Relaxed structures from a DFT study of these cases:
- a layer of atomic F on the Al-terminated γ-TiAl(110) surface; indices of the four-atom cell, 10.2 F atoms/nm²
- subsurface interstitial F under the Al-terminated γ-TiAl(110) surface; indices of the four-atom cell
- inward diffusion of F at the Al-terminated γ-TiAl(110) surface; indices of the four-atom cell
- outward diffusion of F at the Al-terminated γ-TiAl(110) surface; indices of the four-atom cell
- the transition state for diffusion of F into the Al-terminated γ-TiAl(110) surface; indices of the four-atom cell

They can include metastable forms, forms that only their symmetry keeps from distorting, and reference structures, such as a clean host or a free molecule. Many lattices were held, and may come from another functional. Learned potentials proposed many of the starting structures, and made any amorphous part.

A slab (30 Al, 7 F and 24 Ti atoms), relaxed in rev-vdW-DF2 with the first 18 atoms held:
61
Lattice="8.5959 0 0 -2.7507 7.9604 0 0 0 24.7" pbc="T T F"
Al 4.298 0 5.5
Al -0.459 1.327 5.5
Al 3.381 2.654 5.5
Al -1.375 3.98 5.5
Al 2.464 5.307 5.5
Al -2.292 6.634 5.5
Ti 1.92 0.663 6.904
Ti 5.759 1.99 6.904
Ti 1.003 3.317 6.904
Ti 4.842 4.644 6.904
Ti 0.086 5.97 6.904
Ti 3.925 7.297 6.904
Al 4.298 0 8.307
Al -0.459 1.327 8.307
Al 3.381 2.654 8.307
Al -1.375 3.98 8.307
Al 2.464 5.307 8.307
Al -2.292 6.634 8.307
Ti 1.915 0.661 9.735
Ti 5.765 1.992 9.735
Ti 0.999 3.315 9.732
Ti 4.846 4.645 9.732
Ti 0.081 5.969 9.732
Ti 3.931 7.299 9.734
Al 4.299 0.001 11.123
Al 8.135 1.328 11.125
Al 3.383 2.654 11.124
Al -1.375 3.979 11.124
Al 2.467 5.309 11.122
Al 6.302 6.633 11.127
Ti 1.906 0.659 12.503
Ti 5.77 1.994 12.511
Ti 0.993 3.312 12.503
Ti 4.86 4.645 12.513
Ti 0.073 5.967 12.502
Ti 3.934 7.306 12.513
Al 4.299 0.004 13.896
Al 8.128 1.324 13.939
Al 3.385 2.663 13.899
Al -1.375 3.978 13.938
Al 2.471 5.299 13.888
Al 6.296 6.632 13.977
Ti 1.949 0.686 15.252
Ti 5.731 1.986 15.297
Ti 1.018 3.327 15.26
Ti 4.833 4.619 15.277
Ti 0.146 5.967 15.267
Ti 3.87 7.3 15.276
Al -0.43 1.324 16.827
Al 7.21 3.984 16.836
F 4.013 5.83 16.84
Al 4.284 0.021 16.888
Al 3.324 2.6 16.874
Al 2.172 5.228 17.041
Al -1.659 6.851 17.103
F -0.854 2.672 18.078
F -1.836 5.34 18.129
F 5.848 7.921 18.119
F 3.776 1.304 18.165
F 2.839 3.92 18.152
F 1.934 6.647 18.195

A slab (30 Al, 7 F and 24 Ti atoms), relaxed in rev-vdW-DF2 with the first 18 atoms held:
61
Lattice="8.5959 0 0 -2.7507 7.9604 0 0 0 24.7" pbc="T T F"
Al 4.298 0 5.5
Al -0.459 1.327 5.5
Al 3.381 2.654 5.5
Al -1.375 3.98 5.5
Al 2.464 5.307 5.5
Al -2.292 6.634 5.5
Ti 1.92 0.663 6.904
Ti 5.759 1.99 6.904
Ti 1.003 3.317 6.904
Ti 4.842 4.644 6.904
Ti 0.086 5.97 6.904
Ti 3.925 7.297 6.904
Al 4.298 0 8.307
Al -0.459 1.327 8.307
Al 3.381 2.654 8.307
Al -1.375 3.98 8.307
Al 2.464 5.307 8.307
Al -2.292 6.634 8.307
Ti 1.922 0.664 9.732
Ti 5.757 1.989 9.732
Ti 1.006 3.318 9.733
Ti 4.837 4.642 9.733
Ti 0.091 5.973 9.733
Ti 3.922 7.297 9.733
Al 4.298 0.002 11.127
Al -0.459 1.327 11.121
Al 3.38 2.653 11.127
Al -1.376 3.986 11.118
Al 2.464 5.307 11.127
Al 6.304 6.63 11.118
Ti 1.915 0.66 12.512
Ti 5.763 1.995 12.512
Ti 1.003 3.317 12.517
Ti 4.829 4.639 12.507
Ti 0.098 5.976 12.507
Ti 3.924 7.297 12.517
Al -0.459 1.328 13.938
Al 3.379 2.654 13.95
Al 7.213 3.992 13.895
Al 2.463 5.308 13.937
Al -2.286 6.623 13.895
Al 4.299 0 13.95
Ti 1.908 0.639 15.254
Ti 5.769 2.015 15.254
Ti 0.97 3.332 15.276
Ti 4.859 4.66 15.327
Ti 0.069 5.956 15.327
Ti 3.958 7.283 15.277
Al -1.375 4.013 16.717
Al 6.303 6.603 16.718
Al 2.463 5.309 16.836
F 6.35 0.698 16.923
F 1.328 1.958 16.924
Al -0.458 1.327 17.004
Al 3.878 2.898 17.086
Al 1.05 7.721 17.084
F 3.839 1.329 18.105
F 7.647 2.679 18.115
F -2.721 7.936 18.117
F 2.851 3.938 18.183
F 2.075 6.68 18.182

A slab (30 Al, 7 F and 24 Ti atoms), relaxed in rev-vdW-DF2 with the first 18 atoms held:
61
Lattice="8.5959 0 0 -2.7507 7.9604 0 0 0 24.7" pbc="T T F"
Al 4.298 0 5.5
Al -0.459 1.327 5.5
Al 3.381 2.654 5.5
Al -1.375 3.98 5.5
Al 2.464 5.307 5.5
Al -2.292 6.634 5.5
Ti 1.92 0.663 6.904
Ti 5.759 1.99 6.904
Ti 1.003 3.317 6.904
Ti 4.842 4.644 6.904
Ti 0.086 5.97 6.904
Ti 3.925 7.297 6.904
Al 4.298 0 8.307
Al -0.459 1.327 8.307
Al 3.381 2.654 8.307
Al -1.375 3.98 8.307
Al 2.464 5.307 8.307
Al -2.292 6.634 8.307
Ti 1.922 0.664 9.738
Ti 5.76 1.99 9.741
Ti 1 3.314 9.732
Ti 4.844 4.644 9.725
Ti 0.086 5.971 9.731
Ti 3.927 7.297 9.733
Al 4.303 0.003 11.123
Al 8.132 1.325 11.129
Al 3.387 2.65 11.125
Al 7.217 3.975 11.122
Al 2.469 5.307 11.118
Al -2.292 6.631 11.123
Ti 1.918 0.66 12.507
Ti 5.759 1.985 12.544
Ti 1.005 3.311 12.497
Ti 4.845 4.637 12.502
Ti 0.096 5.968 12.497
Ti 3.923 7.297 12.514
Al 4.31 0.013 13.927
Al 8.122 1.324 13.928
Al 7.219 3.976 13.913
Al 2.489 5.3 13.907
Al 6.297 6.609 13.933
Al 3.4 2.654 13.956
Ti 0.987 3.334 15.227
Ti 0.148 5.955 15.247
Ti 1.89 0.61 15.275
Ti 4.861 4.619 15.277
Ti 3.906 7.314 15.3
Ti 5.762 1.992 15.401
Al 4.276 0.013 16.745
Al 3.055 2.47 16.753
Al -0.343 1.286 16.859
F 5.834 3.637 16.947
F 4.064 5.81 16.876
Al 2.245 5.215 16.985
Al -0.971 4.111 17.051
Al -1.519 6.959 17.231
F 2.905 3.825 18.071
F 1.908 6.609 18.141
F -0.67 2.664 18.156
F -1.466 5.45 18.295
F -2.661 7.928 18.266

A slab (30 Al, 7 F and 24 Ti atoms), relaxed in rev-vdW-DF2 with the first 18 atoms held:
61
Lattice="8.5959 0 0 -2.7507 7.9604 0 0 0 24.7" pbc="T T F"
Al 4.298 0 5.5
Al -0.459 1.327 5.5
Al 3.381 2.654 5.5
Al -1.375 3.98 5.5
Al 2.464 5.307 5.5
Al -2.292 6.634 5.5
Ti 1.92 0.663 6.904
Ti 5.759 1.99 6.904
Ti 1.003 3.317 6.904
Ti 4.842 4.644 6.904
Ti 0.086 5.97 6.904
Ti 3.925 7.297 6.904
Al 4.298 0 8.307
Al -0.459 1.327 8.307
Al 3.381 2.654 8.307
Al -1.375 3.98 8.307
Al 2.464 5.307 8.307
Al -2.292 6.634 8.307
Ti 1.914 0.661 9.735
Ti 5.767 1.993 9.738
Ti 0.995 3.313 9.731
Ti 4.848 4.646 9.73
Ti 0.078 5.969 9.729
Ti 3.934 7.3 9.73
Al 4.297 0.006 11.119
Al 8.135 1.329 11.13
Al 3.382 2.649 11.12
Al -1.375 3.978 11.127
Al 2.464 5.307 11.114
Al -2.292 6.634 11.128
Ti 1.904 0.658 12.507
Ti 5.777 1.998 12.525
Ti 0.986 3.309 12.504
Ti 4.852 4.64 12.498
Ti 0.078 5.97 12.498
Ti 3.934 7.308 12.501
Al 4.297 0.009 13.89
Al 3.375 2.651 13.895
Al -1.378 3.987 13.949
Al 2.462 5.305 13.863
Al 8.135 1.324 13.967
Al -2.29 6.633 13.973
Ti 4.805 4.611 15.234
Ti 3.876 7.283 15.24
Ti 1.987 0.665 15.303
Ti 5.694 1.975 15.342
Ti 1.028 3.36 15.265
Ti 0.16 5.998 15.258
Al 4.321 0.044 16.801
Al -0.438 1.318 16.8
Al 3.344 2.61 16.76
Al -1.373 4.029 16.797
F 4.044 5.825 16.788
Al 2.215 5.214 17.06
Al -1.217 7.133 17.69
F 8.513 0.004 18.047
F -0.873 2.694 18.009
F -1.744 5.383 18.006
F 2.898 3.891 18.138
F 2.051 6.693 18.124
F -0.394 7.518 19.111

A slab (30 Al, 7 F and 24 Ti atoms), relaxed in rev-vdW-DF2 with the first 18 atoms held:
61
Lattice="8.5959 0 0 -2.7507 7.9604 0 0 0 24.7" pbc="T T F"
Al 4.298 0 5.5
Al -0.459 1.327 5.5
Al 3.381 2.654 5.5
Al -1.375 3.98 5.5
Al 2.464 5.307 5.5
Al -2.292 6.634 5.5
Ti 1.92 0.663 6.904
Ti 5.759 1.99 6.904
Ti 1.003 3.317 6.904
Ti 4.842 4.644 6.904
Ti 0.086 5.97 6.904
Ti 3.925 7.297 6.904
Al 4.298 0 8.307
Al -0.459 1.327 8.307
Al 3.381 2.654 8.307
Al -1.375 3.98 8.307
Al 2.464 5.307 8.307
Al -2.292 6.634 8.307
Ti 1.91 0.66 9.741
Ti 5.77 1.992 9.734
Ti 0.994 3.313 9.73
Ti 4.852 4.647 9.731
Ti 0.077 5.968 9.731
Ti 3.938 7.301 9.732
Al 4.301 0.002 11.122
Al 8.137 1.323 11.129
Al 3.386 2.649 11.12
Al 7.217 3.976 11.119
Al 2.472 5.309 11.114
Al -2.293 6.634 11.127
Ti 1.894 0.649 12.531
Ti 5.781 1.996 12.52
Ti 0.986 3.305 12.49
Ti 4.869 4.646 12.513
Ti 0.061 5.961 12.495
Ti 3.954 7.305 12.523
Al 4.313 0 13.882
Al 3.396 2.657 13.877
Al 7.204 3.965 13.931
Al 2.482 5.3 13.857
Al 8.122 1.301 14.023
Al 6.279 6.631 14.02
Ti 1.041 3.342 15.212
Ti 0.166 5.953 15.216
Ti 2.051 0.689 15.331
Ti 5.713 1.995 15.325
Ti 4.815 4.61 15.308
Ti 3.839 7.255 15.294
Al 3.302 2.621 16.765
Al -1.335 3.972 16.771
F 5.828 0.461 16.936
F 3.886 5.811 16.902
Al -1.838 6.777 16.892
Al 1.26 7.853 16.915
Al 0.114 1.516 16.995
Al 2.108 5.154 17.059
F -1.828 5.341 18.047
F 5.722 7.907 18
F -0.837 2.63 18.099
F 2.752 3.843 18.184
F 1.743 6.577 18.227

A slab (30 Al, 7 F and 24 Ti atoms), relaxed in rev-vdW-DF2 with the first 18 atoms held:
61
Lattice="8.5959 0 0 -2.7507 7.9604 0 0 0 24.7" pbc="T T F"
Al 4.298 0 5.5
Al -0.459 1.327 5.5
Al 3.381 2.654 5.5
Al -1.375 3.98 5.5
Al 2.464 5.307 5.5
Al -2.292 6.634 5.5
Ti 1.92 0.663 6.904
Ti 5.759 1.99 6.904
Ti 1.003 3.317 6.904
Ti 4.842 4.644 6.904
Ti 0.086 5.97 6.904
Ti 3.925 7.297 6.904
Al 4.298 0 8.307
Al -0.459 1.327 8.307
Al 3.381 2.654 8.307
Al -1.375 3.98 8.307
Al 2.464 5.307 8.307
Al -2.292 6.634 8.307
Ti 1.919 0.663 9.745
Ti 5.759 1.99 9.737
Ti 0.999 3.314 9.728
Ti 4.842 4.644 9.724
Ti 0.089 5.974 9.729
Ti 3.925 7.297 9.737
Al 4.307 0.004 11.126
Al 8.128 1.324 11.127
Al 3.386 2.653 11.122
Al 7.211 3.975 11.117
Al 2.474 5.312 11.117
Al 6.299 6.635 11.122
Ti 1.919 0.664 12.512
Ti 5.75 1.987 12.533
Ti 1.003 3.314 12.481
Ti 4.842 4.644 12.496
Ti 0.085 5.973 12.481
Ti 3.935 7.3 12.533
Al 4.324 0 13.939
Al 8.111 1.327 13.94
Al 3.395 2.67 13.948
Al 7.208 3.981 13.882
Al 2.477 5.306 13.882
Al 6.289 6.618 13.949
Ti 0.971 3.342 15.195
Ti 0.118 5.945 15.196
Ti 1.919 0.664 15.295
Ti 4.842 4.644 15.301
Ti 5.736 2.022 15.384
Ti 3.947 7.266 15.384
Al 4.231 0.026 16.72
Al -0.394 1.3 16.721
Al 3.06 2.488 16.765
Al -1.966 6.801 16.769
F 5.91 3.606 16.891
F 3.778 5.686 16.89
Al -0.858 4.172 17.341
Al 1.946 5.12 17.339
F -0.789 2.49 18.134
F 2.94 3.714 18.141
F -1.852 5.577 18.146
F 1.881 6.8 18.136
F 0.545 4.645 18.493

A slab (30 Al, 7 F and 24 Ti atoms), relaxed in rev-vdW-DF2 with the first 18 atoms held:
61
Lattice="8.5959 0 0 -2.7507 7.9604 0 0 0 24.7" pbc="T T F"
Al 4.298 0 5.5
Al -0.459 1.327 5.5
Al 3.381 2.654 5.5
Al -1.375 3.98 5.5
Al 2.464 5.307 5.5
Al -2.292 6.634 5.5
Ti 1.92 0.663 6.904
Ti 5.759 1.99 6.904
Ti 1.003 3.317 6.904
Ti 4.842 4.644 6.904
Ti 0.086 5.97 6.904
Ti 3.925 7.297 6.904
Al 4.298 0 8.307
Al -0.459 1.327 8.307
Al 3.381 2.654 8.307
Al -1.375 3.98 8.307
Al 2.464 5.307 8.307
Al -2.292 6.634 8.307
Ti 1.914 0.661 9.745
Ti 5.762 1.991 9.73
Ti 1 3.316 9.728
Ti 4.843 4.643 9.727
Ti 0.086 5.97 9.732
Ti 3.932 7.299 9.743
Al 4.307 0.002 11.123
Al 8.135 1.319 11.128
Al 3.382 2.651 11.119
Al 7.211 3.978 11.117
Al 2.474 5.313 11.118
Al 6.296 6.635 11.127
Ti 1.92 0.661 12.526
Ti 5.766 1.99 12.511
Ti 0.995 3.315 12.482
Ti 4.838 4.645 12.505
Ti 0.085 5.97 12.482
Ti 3.935 7.298 12.56
Al 3.399 2.673 13.916
Al 7.181 3.973 13.91
Al 2.467 5.31 13.903
Al 1.574 7.958 13.908
Al 8.117 1.296 13.967
Al 6.268 6.636 13.957
Ti 0.976 3.343 15.217
Ti 0.097 5.967 15.173
Ti 2.08 0.702 15.33
Ti 5.762 1.948 15.315
Ti 4.816 4.676 15.303
Ti 3.854 7.266 15.46
Al -0.184 1.351 16.693
Al -2.067 6.785 16.665
F 5.629 3.442 16.898
Al -1.13 4.016 16.929
F 3.736 5.673 16.986
Al 1.11 7.782 16.993
F 5.581 0.475 17.064
Al 2.622 2.425 17.099
Al 1.988 5.069 17.067
F -1.752 5.426 17.991
F -0.845 2.544 18.068
F 1.575 6.46 18.259
F 2.643 3.755 18.364

A slab (30 Al, 7 F and 24 Ti atoms), relaxed in rev-vdW-DF2 with the first 18 atoms held:
61
Lattice="8.5959 0 0 -2.7507 7.9604 0 0 0 24.7" pbc="T T F"
Al 4.298 0 5.5
Al -0.459 1.327 5.5
Al 3.381 2.654 5.5
Al -1.375 3.98 5.5
Al 2.464 5.307 5.5
Al -2.292 6.634 5.5
Ti 1.92 0.663 6.904
Ti 5.759 1.99 6.904
Ti 1.003 3.317 6.904
Ti 4.842 4.644 6.904
Ti 0.086 5.97 6.904
Ti 3.925 7.297 6.904
Al 4.298 0 8.307
Al -0.459 1.327 8.307
Al 3.381 2.654 8.307
Al -1.375 3.98 8.307
Al 2.464 5.307 8.307
Al -2.292 6.634 8.307
Ti 1.923 0.662 9.739
Ti 5.759 1.988 9.734
Ti 1.006 3.315 9.733
Ti 4.842 4.641 9.729
Ti 0.085 5.967 9.731
Ti 3.929 7.297 9.731
Al 4.308 0.009 11.116
Al 8.134 1.326 11.118
Al 3.382 2.653 11.124
Al 7.213 3.982 11.125
Al 2.468 5.306 11.116
Al 6.3 6.632 11.122
Ti 1.928 0.665 12.512
Ti 5.763 2 12.518
Ti 1.003 3.322 12.508
Ti 4.814 4.641 12.516
Ti 0.105 5.983 12.486
Ti 3.919 7.292 12.517
Al 4.321 0.044 13.909
Al 8.125 1.311 13.91
Al 7.184 4.015 13.93
Al 2.451 5.307 13.938
Al 6.277 6.636 13.929
Al 3.384 2.682 13.952
Ti 0.114 6.05 15.182
Ti 1.998 0.738 15.306
Ti 0.908 3.332 15.276
Ti 4.831 4.677 15.286
Ti 5.813 2.03 15.382
Ti 3.884 7.318 15.356
Al -0.43 1.304 16.626
Al -2.084 6.864 16.623
Al 4.229 0.066 16.735
Al 2.812 2.478 17.013
F 5.358 3.457 17.019
Al 2.221 5.261 17.048
F 3.972 5.778 16.968
F 0.301 4.731 17.101
Al 7.19 3.78 17.432
F 6.599 5.512 17.846
F 1.801 6.663 18.123
F 2.69 3.893 18.236
F 7.417 3.248 19.012

A slab (30 Al, 7 F and 24 Ti atoms), relaxed in rev-vdW-DF2 with the first 18 atoms held:
61
Lattice="8.5959 0 0 -2.7507 7.9604 0 0 0 24.7" pbc="T T F"
Al 4.298 0 5.5
Al -0.459 1.327 5.5
Al 3.381 2.654 5.5
Al -1.375 3.98 5.5
Al 2.464 5.307 5.5
Al -2.292 6.634 5.5
Ti 1.92 0.663 6.904
Ti 5.759 1.99 6.904
Ti 1.003 3.317 6.904
Ti 4.842 4.644 6.904
Ti 0.086 5.97 6.904
Ti 3.925 7.297 6.904
Al 4.298 0 8.307
Al -0.459 1.327 8.307
Al 3.381 2.654 8.307
Al -1.375 3.98 8.307
Al 2.464 5.307 8.307
Al -2.292 6.634 8.307
Ti 1.92 0.664 9.746
Ti 5.759 1.99 9.738
Ti 1.001 3.314 9.728
Ti 4.842 4.644 9.724
Ti 0.09 5.974 9.729
Ti 3.925 7.297 9.737
Al 4.307 0.003 11.127
Al 8.129 1.324 11.127
Al 3.386 2.652 11.122
Al 7.212 3.975 11.117
Al 2.474 5.312 11.118
Al 6.3 6.634 11.121
Ti 1.921 0.663 12.514
Ti 5.749 1.985 12.536
Ti 1.005 3.314 12.481
Ti 4.844 4.642 12.496
Ti 0.087 5.971 12.482
Ti 3.935 7.299 12.533
Al 8.113 1.326 13.936
Al 7.213 3.977 13.879
Al 2.48 5.304 13.886
Al 6.29 6.615 13.947
Al 1.572 7.957 13.942
Al 3.398 2.665 13.951
Ti 0.978 3.338 15.193
Ti 0.115 5.938 15.201
Ti 1.902 0.655 15.298
Ti 4.858 4.634 15.298
Ti 5.746 2.016 15.385
Ti 3.951 7.275 15.376
Al 4.233 0.026 16.715
Al -0.395 1.302 16.723
Al 3.08 2.488 16.748
Al -1.933 6.806 16.804
F 5.926 3.605 16.888
F 3.809 5.695 16.875
Al -0.845 4.174 17.343
Al 1.961 5.116 17.329
F -0.781 2.494 18.137
F 2.962 3.72 18.126
F 1.905 6.797 18.123
F -1.847 5.571 18.167
F 0.563 4.646 18.491

A slab (30 Al, 7 F and 24 Ti atoms), relaxed in rev-vdW-DF2 with the first 18 atoms held:
61
Lattice="8.5959 0 0 -2.7507 7.9604 0 0 0 24.7" pbc="T T F"
Al 4.298 0 5.5
Al -0.459 1.327 5.5
Al 3.381 2.654 5.5
Al -1.375 3.98 5.5
Al 2.464 5.307 5.5
Al -2.292 6.634 5.5
Ti 1.92 0.663 6.904
Ti 5.759 1.99 6.904
Ti 1.003 3.317 6.904
Ti 4.842 4.644 6.904
Ti 0.086 5.97 6.904
Ti 3.925 7.297 6.904
Al 4.298 0 8.307
Al -0.459 1.327 8.307
Al 3.381 2.654 8.307
Al -1.375 3.98 8.307
Al 2.464 5.307 8.307
Al -2.292 6.634 8.307
Ti 1.907 0.659 9.735
Ti 5.773 1.994 9.742
Ti 0.985 3.305 9.718
Ti 4.862 4.654 9.74
Ti 0.071 5.971 9.726
Ti 3.939 7.301 9.731
Al 4.313 0.014 11.121
Al 8.125 1.318 11.12
Al 3.402 2.659 11.122
Al 7.217 3.988 11.133
Al 2.474 5.312 11.109
Al 6.29 6.634 11.132
Ti 1.877 0.646 12.494
Ti 0.961 3.277 12.452
Ti 0.048 6.004 12.482
Ti 3.95 7.313 12.535
Ti 5.767 1.971 12.571
Ti 4.837 4.673 12.551
Al 3.29 2.592 13.833
Al 2.45 5.345 13.808
Al 4.281 0.019 13.869
Al -0.432 1.337 14.011
Al -0.993 4.119 13.985
Al -2.278 6.654 14.08
F 5.893 3.514 14.303
Ti 1.179 3.403 15.282
Ti 0.257 6.01 15.312
Ti 1.945 0.689 15.351
Ti 3.78 7.338 15.413
Ti 4.374 4.506 15.483
Ti 5.335 1.812 15.618
Al -0.367 1.305 16.731
F 5.94 3.686 16.759
Al 3.01 2.524 16.993
Al -0.915 4.241 17.018
Al -1.63 6.936 17.042
Al 1.373 7.879 17.003
F 3.903 5.799 17.051
Al 2.117 5.142 17.274
F -0.678 2.713 18.014
F -1.672 5.522 18.231
F 2.665 3.816 18.449
F 1.786 6.58 18.396

A slab (30 Al, 7 F and 24 Ti atoms), relaxed in rev-vdW-DF2 with the first 18 atoms held:
61
Lattice="8.5959 0 0 -2.7507 7.9604 0 0 0 24.7" pbc="T T F"
Al 4.298 0 5.5
Al -0.459 1.327 5.5
Al 3.381 2.654 5.5
Al -1.375 3.98 5.5
Al 2.464 5.307 5.5
Al -2.292 6.634 5.5
Ti 1.92 0.663 6.904
Ti 5.759 1.99 6.904
Ti 1.003 3.317 6.904
Ti 4.842 4.644 6.904
Ti 0.086 5.97 6.904
Ti 3.925 7.297 6.904
Al 4.298 0 8.307
Al -0.459 1.327 8.307
Al 3.381 2.654 8.307
Al -1.375 3.98 8.307
Al 2.464 5.307 8.307
Al -2.292 6.634 8.307
Ti 1.918 0.66 9.739
Ti 5.762 1.985 9.721
Ti 0.999 3.317 9.727
Ti 4.845 4.652 9.722
Ti 0.09 5.972 9.745
Ti 3.922 7.3 9.742
Al 4.304 0.006 11.132
Al 8.137 1.324 11.136
Al 3.406 2.667 11.113
Al 7.195 3.985 11.116
Al 2.467 5.31 11.134
Al 6.295 6.634 11.121
Ti 1.886 0.597 12.473
Ti 5.759 1.971 12.501
Ti 0.906 3.361 12.454
Ti 4.825 4.676 12.503
Ti 0.084 5.977 12.505
Ti 3.918 7.293 12.544
F 2.033 2.226 13.92
Al 7.179 3.977 13.928
Al 2.488 5.332 13.949
Al 4.353 0.006 13.958
Al 8.015 1.273 13.997
Al 3.794 2.795 14.04
Al 6.29 6.668 13.981
Ti 0.85 3.366 15.337
Ti 0.101 5.962 15.26
Ti 1.991 0.642 15.41
Ti 4.87 4.74 15.369
Ti 5.772 1.929 15.497
Ti 3.87 7.266 15.467
Al -0.363 1.33 16.809
Al -1.993 6.802 16.803
Al 1.444 7.942 16.86
Al 2.87 2.443 17.023
F 5.699 3.542 16.996
F 3.836 5.685 17.019
Al 2.053 5.157 17.118
Al -1.08 4.023 17.152
F -1.718 5.488 18.14
F 1.726 6.569 18.247
F -0.784 2.659 18.325
F 2.742 3.784 18.281

A slab (30 Al, 7 F and 24 Ti atoms), relaxed in rev-vdW-DF2 with the first 18 atoms held:
61
Lattice="8.5959 0 0 -2.7507 7.9604 0 0 0 24.7" pbc="T T F"
Al 4.298 0 5.5
Al -0.459 1.327 5.5
Al 3.381 2.654 5.5
Al -1.375 3.98 5.5
Al 2.464 5.307 5.5
Al -2.292 6.634 5.5
Ti 1.92 0.663 6.904
Ti 5.759 1.99 6.904
Ti 1.003 3.317 6.904
Ti 4.842 4.644 6.904
Ti 0.086 5.97 6.904
Ti 3.925 7.297 6.904
Al 4.298 0 8.307
Al -0.459 1.327 8.307
Al 3.381 2.654 8.307
Al -1.375 3.98 8.307
Al 2.464 5.307 8.307
Al -2.292 6.634 8.307
Ti 0.997 3.319 9.74
Ti 4.83 4.625 9.737
Ti 0.107 5.968 9.748
Ti 3.901 7.303 9.739
Ti 1.924 0.68 9.764
Ti 5.76 1.991 9.756
Al -2.261 6.635 10.918
Al 4.288 0.019 11.141
Al 3.383 2.64 11.14
Al 2.484 5.303 11.132
Al 8.125 1.324 11.163
Al -1.375 3.979 11.168
Ti 1.023 3.312 12.531
Ti 4.788 4.566 12.538
Ti 0.194 5.976 12.538
Ti 1.954 0.693 12.564
Ti 5.752 1.988 12.607
Ti 3.798 7.314 12.552
F 5.743 6.468 12.734
Al 3.398 2.621 13.95
Al 2.513 5.308 13.926
Al 4.282 0.017 13.973
Al -1.359 3.963 14.022
Al 8.107 1.331 14.063
Al -2.269 6.571 14.567
Ti 1.122 3.36 15.266
Ti 0.23 5.922 15.324
Ti 1.948 0.695 15.393
Ti 4.712 4.511 15.426
Ti 5.619 1.904 15.518
Ti 3.77 7.295 15.487
Al -0.336 1.26 16.805
Al 3.058 2.513 16.911
Al 1.461 7.917 16.922
F 5.901 3.62 16.989
F 3.996 5.755 17.037
Al -0.942 4.202 17.078
Al 2.196 5.187 17.179
Al -1.419 6.954 17.219
F -0.58 2.704 18.083
F 2.814 3.798 18.298
F -1.546 5.511 18.361
F 1.854 6.562 18.354

A slab (30 Al, 7 F and 24 Ti atoms), relaxed in rev-vdW-DF2 with the first 18 atoms held:
61
Lattice="8.5959 0 0 -2.7507 7.9604 0 0 0 24.7" pbc="T T F"
Al 4.298 0 5.5
Al -0.459 1.327 5.5
Al 3.381 2.654 5.5
Al -1.375 3.98 5.5
Al 2.464 5.307 5.5
Al -2.292 6.634 5.5
Ti 1.92 0.663 6.904
Ti 5.759 1.99 6.904
Ti 1.003 3.317 6.904
Ti 4.842 4.644 6.904
Ti 0.086 5.97 6.904
Ti 3.925 7.297 6.904
Al 4.298 0 8.307
Al -0.459 1.327 8.307
Al 3.381 2.654 8.307
Al -1.375 3.98 8.307
Al 2.464 5.307 8.307
Al -2.292 6.634 8.307
Ti 1.906 0.662 9.748
Ti 5.763 1.989 9.732
Ti 0.993 3.309 9.727
Ti 4.851 4.643 9.742
Ti 0.076 5.966 9.714
Ti 3.942 7.303 9.728
Al 4.311 0.019 11.098
Al 8.126 1.317 11.149
Al 3.38 2.639 11.115
Al 2.496 5.298 11.081
Al 7.219 3.969 11.152
Al 6.291 6.634 11.159
Ti 0.26 6.003 12.417
Ti 5.74 1.982 12.533
Ti 1.033 3.302 12.504
Ti 4.775 4.601 12.531
Ti 1.911 0.674 12.55
Ti 3.891 7.276 12.551
Al 4.277 0.007 13.932
Al 3.387 2.633 13.94
Al 2.456 5.298 13.905
F -1.144 5.632 13.895
Al 8.108 1.318 14.005
Al 7.201 3.74 13.982
Al 6.036 6.806 14.168
Ti 1.049 3.347 15.315
Ti 2.026 0.756 15.447
Ti 5.675 1.906 15.398
Ti 4.662 4.599 15.358
Ti 0.278 5.963 15.387
Ti 3.724 7.228 15.496
Al -0.421 1.254 16.762
F 5.643 3.502 16.929
Al -1.922 6.824 16.851
Al 1.471 7.944 16.943
Al -1.149 4.145 17.009
F 3.912 5.691 17.076
Al 2.819 2.45 17.155
Al 2.117 5.239 17.27
F -0.778 2.694 18.068
F -1.841 5.472 18.161
F 2.734 3.815 18.401
F 1.82 6.612 18.441

A slab (30 Al, 7 F and 24 Ti atoms), relaxed in rev-vdW-DF2 with the first 18 atoms held:
61
Lattice="8.5959 0 0 -2.7507 7.9604 0 0 0 24.7" pbc="T T F"
Al 4.298 0 5.5
Al -0.459 1.327 5.5
Al 3.381 2.654 5.5
Al -1.375 3.98 5.5
Al 2.464 5.307 5.5
Al -2.292 6.634 5.5
Ti 1.92 0.663 6.904
Ti 5.759 1.99 6.904
Ti 1.003 3.317 6.904
Ti 4.842 4.644 6.904
Ti 0.086 5.97 6.904
Ti 3.925 7.297 6.904
Al 4.298 0 8.307
Al -0.459 1.327 8.307
Al 3.381 2.654 8.307
Al -1.375 3.98 8.307
Al 2.464 5.307 8.307
Al -2.292 6.634 8.307
Ti 5.715 1.968 9.745
Ti 1.046 3.328 9.739
Ti 4.779 4.621 9.693
Ti 0.157 5.996 9.697
Ti 3.873 7.284 9.744
Ti 1.969 0.688 9.752
Al 7.298 3.725 11.036
Al 6.21 6.888 11.023
Al 4.303 0.005 11.169
Al 8.127 1.323 11.15
Al 3.387 2.65 11.165
Al 2.474 5.307 11.151
F -1.828 5.325 11.917
Ti 1.01 3.315 12.547
Ti 4.788 4.615 12.543
Ti 0.153 5.993 12.53
Ti 1.917 0.661 12.571
Ti 5.759 1.99 12.597
Ti 3.922 7.295 12.594
Al 8.119 1.318 14.014
Al 3.404 2.653 13.992
Al 2.479 5.315 13.959
Al 1.554 7.956 13.984
Al 7.228 3.881 14.054
Al 6.25 6.7 14.111
Ti 0.066 5.918 15.238
Ti 1.042 3.339 15.292
Ti 4.861 4.646 15.295
Ti 1.958 0.695 15.395
Ti 5.697 1.923 15.455
Ti 3.89 7.316 15.459
Al -0.371 1.305 16.803
Al 1.445 7.925 16.819
Al -1.825 6.839 16.937
Al 2.883 2.453 17.017
F 5.711 3.527 16.96
Al -1.086 4.128 17.042
F 3.941 5.719 16.961
Al 2.158 5.122 17.071
F -0.727 2.694 18.137
F -1.735 5.477 18.215
F 1.776 6.545 18.172
F 2.851 3.793 18.298
